tetragonal RbSrCl3 in P4/mbm; TPSS; volume: 35.4 A^3/atom
monoclinic SrPbCu4O6 in C2/m; MACE-MPA-0 (machine-learned potential); volume: 13.9 A^3/atom